Calculated properties

Within PBEsol+U, SrCaZr₂O₆ in P4/mmm (lattice fixed to that of SrCaTi₂O₆) is found to have a CBM effective mass of 0.43 mₑ.
Mg₂STe in R3m was studied in DFT (PBE), where its CBM effective mass equals 0.23 mₑ.
Within DFT (PBEsol), betaII-lithium orthovanadate (external pressure of 6 GPa) (remark: doubtful) is found to have a CBM effective mass of 8.49 mₑ.
Ba2YCu5S6 in C2/m was studied in DFT (PBEsol), where its CBM effective mass equals 0.52 mₑ.
baddeleyite-type NbNO in P2₁/c was studied in r²SCAN+rVV10, where its CBM effective mass equals 1.03 mₑ.
titania in P6₄22 (-3% (0001) biaxial strain) was studied in GFN1-xTB (tight binding), where its CBM effective mass equals 2.64 mₑ. Experimentally, unstrained TiO2 (anatase, I41/amd) has an electron mass of 1 m_e (single crystal).
Nb₂S₅ in Pbam was studied in SCAN, where its CBM effective mass equals 0.47 mₑ.
GaAl4N5 in R3m was studied in DFT-LDA, where its CBM effective mass equals 0.37 mₑ.
CuPt-ordered GaAlAs₂ was studied in DFT (PBE), where its CBM effective mass equals 0.05 mₑ.
rutile MgF2 in P42/mnm (+1.6% uniaxial strain along [110]) was studied in vdW-DF-C09, where its CBM effective mass equals 0.52 mₑ.
Within BLYP, LaBiAl₂O₆ in I4̄2m is found to have a CBM effective mass of 0.31 mₑ.
Within r2SCAN meta-GGA, cubic perovskite rubidium lead trichloride (external pressure of 2 GPa) is found to have a CBM effective mass of 0.25 mₑ.
Within DFT (PBE), Mg₃ZnTe₄ in P4̄3m is found to have a CBM effective mass of 0.16 mₑ.
Within AM05, LiPb₂O₆I in Fm3̄m (-3% (111) biaxial strain) is found to have a CBM effective mass of 0.80 mₑ.
MgZnHgTe₃ in C222 was studied in DFT (PBEsol), where its CBM effective mass equals 0.07 mₑ.
Within revPBE, Cs₂SnClI₅ in I4mm is found to have a CBM effective mass of 0.50 mₑ.
Within rSCAN, yttrium niobate in Cmmm is found to have a CBM effective mass of 0.86 mₑ.
Within DFT (PBE), LiC in Immm is found to have a CBM effective mass of 0.61 mₑ.
HfO2 in Pca21 (+2% biaxial strain in the (001) plane) was studied in DFT (PBEsol), where its CBM effective mass equals 1.82 mₑ.
Within DFT (PBE), PbCaTi₂O₆ in P4/mmm (remark: doubtful) is found to have a CBM effective mass of 0.64 mₑ.
Within DFT (PBE), CdHgZn₂S₄ in P3m1 (-1% (0001) biaxial strain) is found to have a CBM effective mass of 0.11 mₑ.
Zn₄Sn₂SiGeO₁₂ in R3 was studied in DFT (PBE), where its CBM effective mass equals 0.21 mₑ.
Within DFT (PBEsol), Na2Zn2CSe in P4mm (+3% uniaxial strain along [110]) is found to have a CBM effective mass of 0.11 mₑ.
YAlBN₃ in P3m1 was studied in r2SCAN meta-GGA, where its CBM effective mass equals 0.26 mₑ.
CsCu₂I₃ in Cmcm was studied in DFT (PBE), where its CBM effective mass equals 0.28 mₑ.
Within DFT (PBEsol), W₃MoO₁₂ in I4mm (+1.6% strain applied along the [001] axis) (remark: doubtful) is found to have a CBM effective mass of 0.23 mₑ.
Within r2SCAN meta-GGA, Cs₂PtC₂ in P3̄m1 (-0.75% (101̄0) biaxial strain) is found to have a CBM effective mass of 0.31 mₑ.
zinc gallium telluride in I4̄ (lattice fixed to that of CdGa₂Te₄) was studied in DFT (PBE), where its CBM effective mass equals 0.10 mₑ.
Within DFT (PBE), carobbiite (potassium fluoride) (external pressure of 12 GPa) is found to have a CBM effective mass of 0.53 mₑ.
Within r²SCAN+rVV10, SiSbAsO₇ in P6₃ (external pressure of 20 GPa) is found to have a CBM effective mass of 0.47 mₑ.
Within rev-vdW-DF2, AlB5N6 in Amm2 (remark: doubtful) is found to have a CBM effective mass of 1.02 mₑ.
An ultrathin sheet of bismuth(III) telluride was studied in PBEsol+D3, where its CBM effective mass equals 0.10 mₑ.